DFT results

1. cadmium phosphide Cd$_{3}$P$_{2}$ (R$\bar{3}$, no. 148): r²SCAN formation energy -0.08 eV/atom [lab value: Cd3P2 (P42/nmc): formation enthalpy = -27.4 kcal/mol, or -0.238 eV/atom (298 K)]